Simulation summary

HSE06 predicts that Pt incorporated on the Ga sublattice in zinc-blende gallium phosphide (charge -2, spin 1/2, about Cs symmetry, nucleus: P with 4 Ga at 2.36 to 2.38 Å, 6.03 Å from the atom with the most spin) (remark: the isotropic part lacks core polarization) has a ³¹P Fermi contact hyperfine constant of 40.8 MHz and a ³¹P anisotropic hyperfine coupling constant b (A∥ = a + 2b) of 4.76 MHz. HSE06 gives Fe incorporated on the In sublattice in zinc-blende indium phosphide (charge -1, spin 2, about D2d symmetry, nucleus: P with 4 In at 2.56 to 2.57 Å, 6.42 Å from the atom with the most spin, mean of 4 alike) (remark: the isotropic part lacks core polarization) a ³¹P Fermi contact hyperfine constant of 4.38 MHz and a ³¹P anisotropic hyperfine coupling constant b (A∥ = a + 2b) of 0.66 MHz.